Crystal & Symmetry & System & Functional & Remark & Result \\
\hline
AlGa$_2$N$_2$Sb & P6$_3$mc & - & LDA & doubtful & DOS within ~0.4 eV of E$_F$ 0.197 states/eV per atom \\
ReTi$_{2}$S$_{2}$Se$_{4}$ & P3m1, trigonal & - & r2SCAN+D3(BJ) & - & mass density 5.746 g/cm^3; mean nearest-neighbor separation 2.499 angstrom; cell parameter a 3.392 angstrom; cell length c 19.19 angstrom; average nearest-neighbor distance at the 6-coordinate Re site 2.415 angstrom \\
ordered ZrTa$_{0.5}$Nb$_{0.5}$Ge & Immm & - & PBEsol+DMFT & - & maximum dynamically screened moment of a d shell in the paramagnetic state 0.054 Bohr magnetons; maximum instantaneous local moment of a d shell 1.692 Bohr magnetons; quasiparticle mass enhancement factor m*/m$_b$ 1.024 \\
FeHfBC & P4/nmm & biaxially strained by +3% in the (001) plane & PBEsol & not the ground state & strain component in the direction normal to (001) -1.653 % \\